Calculated properties

Calculations on the (10-1) facet of Al2Eu3As4 (C2/c, #15) (Al-terminated, with EuAs beneath) with r²SCAN+rVV10 yield a surface relaxation Δz of the outer Al atoms (relative to the slab center, outward positive) of -0.73 Å. With r2SCAN meta-GGA, we obtain for the (100) surface of ThCo2Sn2 (P4/nmm) (ending in ThCo2Sn2 over ThCo2Sn2) a surface relaxation Δz of the outer Th atoms (relative to the slab center, outward positive) of -0.34 Å. With r2SCAN meta-GGA, we obtain for the (101) facet of ZnSr2N2 (I4/mmm, #139) (Sr-terminated, with N beneath) a surface relaxation Δz of the outer Sr atoms (relative to the slab center, outward positive) of -0.16 Å. With r2SCAN meta-GGA, we obtain for the (0001) facet of epsilon-InNi (P6/mmm, #191) (terminated by a half-occupied layer of In, with Ni3In beneath) a surface relaxation Δz of the outer In atoms (relative to the slab center, outward positive) of -0.12 Å. With r2SCAN meta-GGA, we obtain for the (101) facet of barium calcium tungstate (I4/m, #87) (terminated by a half-occupied layer of Ca, with BaO beneath) a surface relaxation Δz of the outer Ca atoms (relative to the slab center, outward positive) of -0.24 Å. Calculations on the (011) facet of chekhovichite (Bi2Te4O11) (O-terminated, with BiTeO, O and TeO beneath) with r2SCAN meta-GGA yield a surface relaxation Δz of the outer O atoms (relative to the slab center, outward positive) of -0.42 Å. Calculations on the (100) facet of Ag4OF2 (C2/m, #12) (terminated by a half-occupied layer of F, with 2 Ag beneath) with r2SCAN meta-GGA yield a surface relaxation Δz of the outer F atoms (relative to the slab center, outward positive) of -0.28 Å. With r²SCAN+rVV10, we obtain for the (110) facet of cesium copper tribromide (C222_1, #20) (Cs-terminated, with Br beneath) a surface relaxation Δz of the outer Cs atoms (relative to the slab center, outward positive) of -0.30 Å.